First-principles data

## half-Heusler RuTaSb
r2SCAN results
bulk over shear modulus: 2.46
longitudinal sound speed: 5.07 km/s
transverse sound speed: 2.60 km/s
mean sound speed: 2.91 km/s
Debye temperature: 323 K
minimum lattice thermal conductivity: 0.79 W/(m K)

## La3Ir2Si4 (lanthanum iridium silicide) in C2/m
r2SCAN results
remark: metallic, and in good metals electrons carry most of the heat
bulk over shear modulus: 2.34
longitudinal sound speed: 4.58 km/s
transverse sound speed: 2.39 km/s
mean sound speed: 2.67 km/s
Debye temperature: 284 K
minimum lattice thermal conductivity: 0.66 W/(m K)

## intermetallic V2MnAl in Immm
r2SCAN results
remark: metallic, and in good metals electrons carry most of the heat
bulk over shear modulus: 1.20
longitudinal sound speed: 6.10 km/s
transverse sound speed: 3.83 km/s
mean sound speed: 4.21 km/s
Debye temperature: 525 K
minimum lattice thermal conductivity: 1.3 W/(m K)

## Sc4Au3Ge in R-3m
r2SCAN results
remark: metallic, and in good metals electrons carry most of the heat
bulk over shear modulus: 4.12
longitudinal sound speed: 3.90 km/s
transverse sound speed: 1.67 km/s
mean sound speed: 1.89 km/s
Debye temperature: 210 K
minimum lattice thermal conductivity: 0.56 W/(m K)